{"compound": "bare Mo(110) slab", "system": "reaction HfCl4 → HfCl4* (between the inhibitors) at a full inhibitor layer of trimethoxy(propyl)silane (bound by Si(nPr)(OMe)3 → SiC5H13O2* + CH2O* + ½ H2; 2.0 per nm²), less one molecule per cell,, slab cell with a surface area of 1.54 nm²", "method": "r²SCAN+rVV10", "remark": "not checked against measurements", "ΔE_rxn (separated reactants → adsorbed products) [eV]": -3.06}
{"compound": "the reaction CHCH(O)CHC* + O* → CCHCH(C)O* + OH* on Ru(0001)", "method": "rev-vdW-DF2", "remark": "not checked against measurements", "reaction energy with each species adsorbed separately [eV]": 0.46}